Simulation summary

PtS2O8 [C2/m], Sb dopant on a Pt site, on 1 of 4 sublattice sites by HSE06+D3(BJ) (remark: doubtful) => calculated widest gap near the Fermi level 1.360 eV
Zn3S2Te [Imm2], neutral Te-on-S antisite, 30-atom cell by r2SCAN => mean outward shift of the defect site's first shell of neighbours 0.223 Å, largest shift of a host atom 0.235 Å
Na4FeO3 [Cc] by evGW0@r2SCAN => calculated widest gap near the Fermi level 1.376 eV, calculated gap between filled and empty levels 1.376 eV
Ca2IrAgC [P4/mmm], neutral vacancy on the Ir sublattice, 30-atom supercell by LDA => density of states within about 0.4 eV of the Fermi level 0.395 states/eV per atom